Computed values

Within r2SCAN shifted to the HSE06 gap, tetragonal La₂Cu₂O₅ in P4₂/m is found to have an absorption threshold for vertical transitions at α = 1 μm⁻¹ of 3.12 eV, a calculated onset energy in excess of the band gap E_g of 0.00 eV, an absorption threshold for vertical transitions at α = 10 μm⁻¹ of 3.17 eV, an optical absorption coefficient for vertical transitions at a wavelength of 589 nm of 0.00 per μm and a limiting efficiency of a 0.5-micrometre-thick solar cell based on the direct absorption spectrum of 3.3 %.

Within r²SCAN, cubic Ti₆AuIn in Pm-3 is found to have an atomic volume of 17 Å³ per atom.

monoclinic Ru₂Zn₆Ga in C2/m was studied in r²SCAN, where its magnetic moment equals 0.0 Bohr magnetons per atom.

tetragonal Ti₂VZn in P4/mmm was studied in r2SCAN + SOC, where its V orbital moment for magnetization along the c axis equals -0.022 Bohr magnetons and its V orbital moment for magnetization along the a axis equals -0.020 Bohr magnetons.

monoclinic NaAc₂InTe₄ in P2/m was studied in r2SCAN+rVV10, where its m*_DOS (electrons) equals 1.0 m0, its conduction-band effective DOS at room temperature equals 2.6e+19 cm⁻³, its energy offset of the second conduction band from the first equals 0.00 eV, its hole effective mass equals 0.29 m0, its hole density-of-states effective mass equals 0.28 m0 and its VB effective density of states at room temperature equals 3.8e+18 cm⁻³.

Within r²SCAN, orthorhombic YGaSi in Imma is found to have an optical dielectric constant (real part, 633 nm) of 1.2 and an imaginary part of the relative permittivity at 633 nm of 20.

tetragonal Y₃Ir₂Au in P4/mmm was studied in r²SCAN, where its imaginary part of the dielectric constant due to interband transitions at 3 eV equals 9.1 and its imaginary part of the dielectric constant due to interband transitions at 5 eV equals 10.

monoclinic Sc₂Hf₂N₃ in C2/m was studied in r²SCAN, where its C44 equals 134 GPa, its C55 equals 105 GPa, its C66 equals 147 GPa, its C15 equals 7.1 GPa, its C25 equals -1.2 GPa and its C35 equals -25.7 GPa.

C8H7NO4S in P-1 was studied in r2SCAN+rVV10, where its energy spacing of the two uppermost valence bands equals 0.22 eV.

Within r²SCAN, tetragonal BaLa₅S₈ in I-4 is found to have a shear modulus of 30.8 GPa, an elastic modulus (E) of 80.5 GPa, a Poisson's ratio (μ) of 0.31, a crystal density of 5.20 g/cc, a bulk modulus B of 70.0 GPa and an A_U of 0.22.

monoclinic CaPbHgO₄ in P2/m was studied in r2SCAN shifted to the HSE06 gap, where its calculated onset energy in excess of the band gap E_g equals 0.72 eV, its absorption threshold for vertical transitions at α = 10 μm⁻¹ equals 2.68 eV, its optical absorption coefficient for vertical transitions at a wavelength of 589 nm equals 0.65 per μm and its limiting efficiency of a 0.5-micrometre-thick solar cell based on the direct absorption spectrum equals 13.3 %.

rhombohedral Ce₄NbO₁₀ in R-3m was studied in r2SCAN+U, where its magnetic moment equals 0.1 Bohr magnetons per atom.

orthorhombic Y₄InGaO in Cmcm was studied in r²SCAN, where its In-site V_zz equals -3.63 ×10²¹ V/m², its asymmetry parameter of the electric field gradient at In equals 0.46, its magnitude of C_Q(In) equals 67.8 MHz, its maximum indium nuclear quadrupole resonance (NQR) frequency equals 11.1 MHz, its Ga-site V_zz equals -3.20 ×10²¹ V/m² and its asymmetry parameter of the electric field gradient at Ga equals 0.43.

Within r²SCAN, tetragonal LaHfRh₂ in P4/mmm is found to have a magnitude of C_Q(Hf) of 437 MHz, a maximum hafnium nuclear quadrupole resonance (NQR) frequency of 93.7 MHz, a Rh-site V_zz of -0.39 ×10²¹ V/m² and an asymmetry parameter of the electric field gradient at Rh of 0.00.

α-LiAlO₂ in R-3m was studied in r²SCAN, where its average electron effective mass equals 0.54 m0.

rhombohedral Y₄PdAg₂Al in R-3m was studied in r²SCAN, where its Al-site V_zz equals -0.63 ×10²¹ V/m², its asymmetry parameter of the electric field gradient at Al equals 0.00, its magnitude of C_Q(Al) equals 2.25 MHz and its maximum aluminum nuclear quadrupole resonance (NQR) frequency equals 0.675 MHz.

monoclinic Na₃LiZnTeO₆ in C2 was studied in r²SCAN, where its calculated direct gap E_g^dir equals 3.17 eV and its calculated E_g (with SOC) equals 3.13 eV.

monoclinic BiMo₂O₇(O₃) in P2₁/m was studied in HSE06, where its size of the largest magnetic moment inside any oxygen atomic sphere equals 0.31 Bohr magnetons.

Zr5Co2 in C2/c was studied in r²SCAN, where its calculated VBM–CBM gap equals 0.0 eV.

tetragonal Mn₇ZnN₂ in P4/mmm was studied in r²SCAN, where its volume-normalized absorption cross section of a small nanosphere in water (400–700 nm) equals 14 μm²/μm³ and its volume-normalized absorption cross section of a small nanosphere in water (700–1350 nm) equals 4.8 μm²/μm³.

BaZn2P2 in Pnma was studied in r2SCAN shifted to the HSE06 gap, where its calculated onset energy in excess of the band gap E_g equals 0.81 eV, its absorption threshold for vertical transitions at α = 10 μm⁻¹ equals 2.35 eV, its optical absorption coefficient for vertical transitions at a wavelength of 589 nm equals 3.7 per μm and its limiting efficiency of a 0.5-micrometre-thick solar cell based on the direct absorption spectrum equals 13.9 %.

Within r²SCAN, tetragonal Y₂PdAl in P4/mmm is found to have a C11 of 118 GPa, a C12 of 58.7 GPa, a C13 of 66.3 GPa, a C33 of 82.7 GPa, a C44 of 40.7 GPa and a C66 of 51.0 GPa.

Within r²SCAN, monoclinic Y₂Ag₂Zn₃ in C2/m is found to have an imaginary part of the dielectric constant due to interband transitions at 3 eV of 7.1 and an imaginary part of the dielectric constant due to interband transitions at 5 eV of 5.9.

Within r²SCAN, tetragonal Nb₅Cr₄Ru in P4/mmm is found to have a logarithmic volume derivative of the magnetic moment of 5.22 and a bulk modulus B of 197 GPa.

tetragonal Sc₄HfPt₅ in P4/mmm was studied in r²SCAN, where its CIELAB lightness equals 77, its color coordinate a* equals -5, its b* equals 47 and its chroma (C*_ab) equals 47.

orthorhombic Zr₂PdGa in Amm2 was studied in r²SCAN, where its atomic volume equals 19 Å³ per atom.

monoclinic Fe₄(PO₄)₃ in Cc was studied in r2SCAN+U, where its atomic volume equals 12 Å³ per atom.

Within r²SCAN, cubic YNiAuIn in F-43m is found to have a volume-normalized absorption cross section of a small nanosphere in water (400–700 nm) of 28 μm²/μm³ and a volume-normalized absorption cross section of a small nanosphere in water (700–1350 nm) of 5.2 μm²/μm³.

orthorhombic LaPdSn₄ in Cmcm was studied in r²SCAN, where its optical dielectric constant (real part, 633 nm) equals -7.7 and its imaginary part of the relative permittivity at 633 nm equals 28.

Within r²SCAN, rhombohedral Na₃Ag₃W₂O₆F₆ in R-3 is found to have a F-site V_zz of 7.18 ×10²¹ V/m² and an asymmetry parameter of the electric field gradient at F of 0.09.

tetragonal CrGeSbO₆ in P4₂nm was studied in r2SCAN+U, where its B/G ratio equals 1.82, its longitudinal speed of sound equals 8.10 km/s, its transverse sound velocity equals 4.56 km/s, its Debye-averaged speed of sound equals 5.07 km/s, its θ_Debye equals 695 K and its theoretical minimum κ_L equals 2.0 W m⁻¹ K⁻¹.

Within r²SCAN, triclinic BaPt₆B₃ in P1 is found to have a shortest Pt–B bond length of 2.06 angstrom and a shortest Ba–Pt bond length of 3.01 angstrom.